First-principles data

We ran PET-OMAD, anharmonic (SCPH), on a structure that the potential relaxed and DFT didn't on WO3 (P4/ncc) (temperature: 600) and found that its static frequency of the softest supercell mode at 600 K from SCPH with an MLIP is 27 cm⁻¹, its lowest static phonon frequency among unit-cell-doubling modes at 600 K from SCPH using a machine-learning interatomic potential is 27 cm⁻¹, its lowest static optical phonon frequency at Γ (SCPH, ML potential, 600 K) is 38 cm⁻¹, its σ^A (600 K, SCPH, MLIP, incl. zero-point motion) is 0.39, its mean atomic volume at 600 K by SCPH with a machine-learned force field (MLFF) is 13.86 Å³ per atom and its vibrational contribution to the free energy at 600 K by SCPH with a machine-learned force field (MLFF) is -43.0 meV per atom.
When Mo2Tc (P-3m1) is calculated with isotropic Eliashberg theory in PBEsol, the superconducting critical temperature Tc from the isotropic Eliashberg equations is 22.7 K.
We ran r2SCAN+rVV10 on NbSi2AsP3 (R3m) and found that its E_form is -0.36 eV per atom.
When HgGeSb2 (I-42d) is calculated with r2SCAN+rVV10, the B0 is 50 GPa.